First-principles data

TiVC2 (P4/mmm) by PW91 -> energy of formation -0.68 eV per atom
tetragonal PbSnBr4 (P4/nmm, tetragonal) by rev-vdW-DF2 (remark: doubtful: it includes the strain energy of another functional's geometry) -> energy of formation -0.95 eV per atom
trigonal Hg2Zn2S3Se (P3m1, trigonal) by r2SCAN+D3(BJ) (remark: doubtful: it includes the strain energy of another functional's geometry) -> energy of formation -0.60 eV per atom
hexagonal BaSr3V2O9 (P63/mmc, hexagonal) by PBE+U -> energy of formation -2.91 eV per atom
tetragonal SnPbGe2 (P-4m2, tetragonal) by DFT (LDA) (remark: doubtful: it includes the strain energy of another functional's geometry) -> energy of formation 0.16 eV per atom
monoclinic Fe3CoPt3 (Cm, monoclinic) by DFT (LDA) (remark: doubtful: it includes the strain energy of another functional's geometry) -> energy of formation -0.06 eV per atom
trigonal GeBiSb3Te7 (P3m1, trigonal) by rev-vdW-DF2 -> energy of formation -0.14 eV per atom
trigonal AuYTe2 (P3m1, trigonal) by DFT-PBEsol -> energy of formation -0.74 eV per atom
trigonal Hf3Ta3Al6C10 (P-3m1, trigonal) by AM05 (remark: doubtful: it includes the strain energy of another functional's geometry) -> energy of formation -0.44 eV per atom
tetragonal Pb2SnTiO6 (P4mm, tetragonal) by DFT-r2SCAN -> energy of formation -2.12 eV per atom
In3NP2 (P3m1) by LAK (remark: doubtful: it includes the strain energy of another functional's geometry) -> energy of formation -0.20 eV per atom
monoclinic Ti2GeSiO8 (C2/m, monoclinic) by LAK -> energy of formation -2.84 eV per atom
hexagonal HfN (hafnium nitride) (P63/mmc, hexagonal) by DFT-PBE -> energy of formation -1.72 eV per atom [measured: HfN (cubic, Fm-3m): formation enthalpy = -88.24 kcal/mol]
orthorhombic InAl2P2As (Imm2, orthorhombic) by DFT-PBE (remark: doubtful: it includes the strain energy of another functional's geometry) -> energy of formation -0.45 eV per atom
trigonal Pb2Si6C7Ge (P3m1, trigonal) by r2SCAN+rVV10 (remark: doubtful: it includes the strain energy of another functional's geometry) -> energy of formation 0.38 eV per atom
tetragonal Sc2GaAlN4 (P4/mmm, tetragonal) by vdW-DF-cx -> energy of formation -1.57 eV per atom
tetragonal MnNiO2 (P4/mmm, tetragonal) by DFT-PBE -> energy of formation -0.96 eV per atom
h-BN (P63/mmc), started as P63/mmc by vdW-DF-C09 -> energy of formation -1.55 eV per atom [measured: formation enthalpy = -254.4 kJ/mol (hexagonal, 298 K)]
LaMg2Ge2 (P-3m1) by LAK (remark: doubtful: it includes the strain energy of another functional's geometry) -> energy of formation -0.44 eV per atom
tetragonal PbBiScTe4 (I-4m2, tetragonal) by DFT-PBEsol -> energy of formation -0.46 eV per atom
tetragonal Hf3ZrO8 (P4/mmm, tetragonal) by DFT-r2SCAN -> energy of formation -3.71 eV per atom
monoclinic SnGeSb4Te8 (P2/m, monoclinic) by DFT-r2SCAN -> energy of formation 0.00 eV per atom
tetragonal SnSc2S2Te2 (I-4m2, tetragonal) by PET-MAD-S 1.6 (machine-learned potential) -> energy of formation -1.15 eV per atom
rhombohedral Mg2GeSiO6 (R3, rhombohedral) by DFT-PBEsol -> energy of formation -2.52 eV per atom
Bi4Se3Te3 (Cm) by DFT (LDA) -> energy of formation -0.18 eV per atom
Hf2NbMoC4 (R3m) by DFT-PBE -> energy of formation -0.65 eV per atom
trigonal MgZnTe2 (P3m1, trigonal) by PET-OMat-S+D3(BJ) (machine-learned potential) -> energy of formation -0.58 eV per atom
tetragonal Au2Ag3Cu3 (P4mm, tetragonal) by DFT (LDA) -> energy of formation 0.00 eV per atom
tetragonal HfCr2N3 (I4/mmm, tetragonal) by LAK -> energy of formation -1.13 eV per atom
tetragonal Hf3ZrS8 (P-42m, tetragonal) by DFT-r2SCAN -> energy of formation -1.55 eV per atom
monoclinic Pt2SSe3 (P21/m, monoclinic) by PET-MAD-S 1.6 (machine-learned potential) (remark: doubtful: it includes the strain energy of another functional's geometry) -> energy of formation -0.43 eV per atom
HfRu5N6 (P-6m2) by AM05 (remark: doubtful: it includes the strain energy of another functional's geometry) -> energy of formation 0.20 eV per atom